Simulation summary

* Cd₃Se₂Te (Imm2, orthorhombic): r2SCAN lattice constant a 4.441 Å, lattice constant b 13.32 Å, lattice constant c 6.260 Å